Computed values

Formula, Symmetry, Functional, Shear modulus [GPa], Young's modulus [GPa]
TiCuSi, Pnma, DFT-r2SCAN, 84, 215
Pd23SnSb12Te12, R3, DFT-r2SCAN, 25, 71
Ti(CO3)2, P-3, r2SCAN+rVV10, 33, 79
Y4AgS2, R-3m, DFT-r2SCAN, 29, 77
Lu2TlC, P63/mmc, DFT-r2SCAN, 51, 127
Y6O, Pnma, DFT-r2SCAN, 29, 73
zinc-blende GeC, F-43m, DFT-r2SCAN, 162, 378
SrSn2As2, R-3m, r2SCAN+rVV10, 35, 85
CrCoPt2, P4/mmm, DFT-r2SCAN, 112, 281
Mo3Se4, R-3, DFT-r2SCAN, 20, 50
InZr7N8, Fm-3m, DFT-r2SCAN, 138, 349
NaRh4As3, P4/mmm, DFT-r2SCAN, 58, 151
GdCrO3, Pnma, DFT-r2SCAN, 102, 261
DyRu2B, Pnma, DFT-r2SCAN, 88, 226
PbCu3S4, I-42m, DFT-r2SCAN, 25, 66
WC-type HfS, -, DFT-r2SCAN, 101, 250
MgTa3Os4, I4/mmm, DFT-r2SCAN, 140, 360
keithconnite (Pd20Te7), -, DFT-r2SCAN, 23, 65
ZrVO4, P2/c, r2SCAN+U, 100, 262
TaNi3, P21/m, DFT-r2SCAN, 97, 257
Cd2Si2SbP3, C2, r2SCAN+rVV10, 36, 93
Sr8Hg8SeS15, P1, DFT-r2SCAN, 8, 21
SrMg4Fe3P16O48, P-1, r2SCAN+U, 37, 94
Li2Mn3Si3O10, C2/c, r2SCAN+U, 45, 117
Ba4Sr2Gd2Co4O15, Cc, r2SCAN+U, 50, 129
LaI3, Cmcm, r2SCAN+rVV10, 12, 30
ScInTe3, Cmc21, r2SCAN+rVV10, 14, 36
Ag16Ta15TcO48, P1, DFT-r2SCAN, 73, 193
NaCu7Sb8F48, Fm-3m, DFT-r2SCAN, 15, 41
Ti3Ta2C4, P-3m1, DFT-r2SCAN, 187, 452
Sc4S3, Cmmm, r2SCAN+rVV10, 56, 140
La4YSi2B8, P4/mbm, DFT-r2SCAN, 87, 205